[transition-state theory on rev-vdW-DF2//r²SCAN+rVV10] clean W(110) surface, reaction Ta(NtBu)(NMe2)3 → C10H26N4Ta* + H* (by C-H scission; Ta(NtBu)(NMe2)3 = (tert-butylimido)tris(dimethylamido)tantalum) at a full inhibitor layer of aniline (bound by aniline → C6H6N* + ½ H2; 2.7 per nm²), lateral cell area 1.48 nm², under 10 Pa of gas (remark: not checked against measurements; a product has no bond to the surface, and might desorb; an unconfirmed saddle; assumes that the H is carried off; the inhibitors move aside, over an unknown barrier; with estimated vibrations): log10 of the net rate per site in s⁻¹ at 150 °C, for this reaction in the absence of competing ones = -9.3, log10 of the net rate per site in s⁻¹ at 250 °C, for this reaction in the absence of competing ones = -8.8, log10 of the net rate per site in s⁻¹ at 350 °C, for this reaction in the absence of competing ones = -8.5
[transition-state theory on optB88-vdW//r²SCAN+rVV10] bare cubic TaN(100), distorted, MoO2Cl2 adsorbed on a full inhibitor layer of pyridine (bound by pyridine → C5H4N* + ½ H2; 5.2 per nm²), less one molecule per cell,, lateral cell area 1.54 nm², under 10 Pa of gas (remark: not checked against measurements; its electronic state is in doubt; the ideal slab's distortion is peculiar to this cell; with estimated vibrations): base-10 logarithm of the equilibrium fractional coverage of the intact adsorbate at 400 °C, without reactions = 0.0
[ωB97M-V//r²SCAN+rVV10] Cl-terminated monoclinic HfO2(-111) (2.3 terminal and 6.9 bridging Cl nm⁻²), reaction Mo(CO)6 → Mo(CO)5* + CO, lateral cell area: 1.31 nm² (remark: not checked against measurements; includes the strain of a crowded layer): reaction energy with the products still adsorbed, referenced to the separated reactants = 0.36 eV, E(separated products) − E(separated reactants) = 0.54 eV, product desorption energy = 0.18 eV
[rev-vdW-DF2//r²SCAN+rVV10] clean TiN(100) surface, TiBr4 adsorbed on a full inhibitor layer of aniline (bound by aniline → C6H6N* + ½ H2; 4.5 per nm²), less one molecule per cell,, lateral cell area: 1.78 nm² (remark: not checked against measurements): molecular E_ads, negative for exothermic adsorption = -0.54 eV
[r²SCAN+rVV10] amorphous SiO2 with 4.1 OH per nm², reaction O-[C3H9Si]* + Mn(iPr-amd)2 → O-Mn(iPr-amd)* + [C3H9Si]iPr-amd (Mn(iPr-amd)2 = bis(N,N'-diisopropylacetamidinato)manganese) at a full inhibitor layer of (dimethylamino)trimethylsilane (bound by SiMe3(NMe2) + H* → SiC3H9* + C2H7N; 2.8 per nm²), less one molecule per cell,, 1.45 nm² cell (remark: an unconfirmed saddle; one patch of a glass that a learned potential made; the slab has a lower form): Bader charge on the reacting O atom in the transition state = -1.65 e, Bader charge on the reacting Si atom in the transition state = 2.91 e, Bader charge on the reacting Mn atom in the transition state = 1.41 e, Bader charge on the reacting N atom in the transition state = -1.23 e
[r²SCAN+rVV10] bare Mo(110), reaction Si(NCO)4 → Si(NCO)3* + NCO* at a full inhibitor layer of butanethiol (bound by BuSH → C4H9S* + ½ H2; 5.9 per nm²), less one molecule per cell,, 1.54 nm² cell (remark: the inhibitors move aside, over an unknown barrier): Bader charge on the reacting Mo atom in the transition state = 0.30 e, Bader charge on the reacting Si atom in the transition state = 3.25 e, Bader charge on the reacting N atom in the transition state = -1.42 e
[r²SCAN+rVV10] clean Ru(0001) surface, RuO4 adsorbed on a full inhibitor layer of benzaldehyde (bound by benzaldehyde → C7H5O* + ½ H2; 2.5 per nm²), lateral cell area: 1.57 nm²: minimum interatomic distance between O of the adsorbed molecule and Ru of the substrate surface = 2.15 Å, vertical position of the precursor's Ru atom relative to the topmost non-hydrogen atom of the unperturbed layer, positive above = -1.8 Å, net molecular charge in the adsorbed state (Bader partitioning) = -1.26 e
[r²SCAN+rVV10] bare Cu(111), reaction Al(iBu)3 → Al(iBu)2* + iBu* (Al(iBu)3 = triisobutylaluminium), 1.48 nm² cell: Bader charge on the reacting Al atom in the transition state = 2.08 e, Bader charge on the reacting C atom in the transition state = -0.26 e
[transition-state theory on ωB97M-V//r²SCAN+rVV10] amorphous Si3N4 with 4.3 NH2 and 4.3 NH per 100 Å² of surface, reaction N-H* + Ir(MeCp)(chd) → N-Ir(chd)* + MeCpH (Ir(MeCp)(chd) = (1,3-cyclohexadiene)(methylcyclopentadienyl)iridium), lateral cell area 1.16 nm², under 10 Pa of gas (remark: r2SCAN+rVV10 missed its lab check on sticking probabilities; a higher saddle may lie on the way; includes a surface proton's move; its edge-sharing tetrahedra may be unusually reactive; one patch of a glass that a learned potential made; the slab has a lower form): log10 of the net rate per site in s⁻¹ at 150 °C, for this reaction in the absence of competing ones = -15.8, log10 of the net rate per site in s⁻¹ at 250 °C, for this reaction in the absence of competing ones = -13.3, log10 of the net rate per site in s⁻¹ at 350 °C, for this reaction in the absence of competing ones = -11.5, log10 of the net rate per site in s⁻¹ at 450 °C, for this reaction in the absence of competing ones = -10.2
[HSE06-D3(BJ)//r²SCAN+rVV10 with a ωB97M-V cluster correction] Si0.5Ge0.5(100) with OH on the Si end and H on the Ge end of each dimer, placed on alternate sides of the row, reaction O-H* + MoO2Cl2 → O-MoO2Cl* + HCl, lateral cell area: 1.22 nm² (remark: not checked against measurements; one random arrangement of the alloy): reaction energy with the products still adsorbed, referenced to the separated reactants = -0.67 eV, E(separated products) − E(separated reactants) = -0.58 eV, product desorption energy = 0.09 eV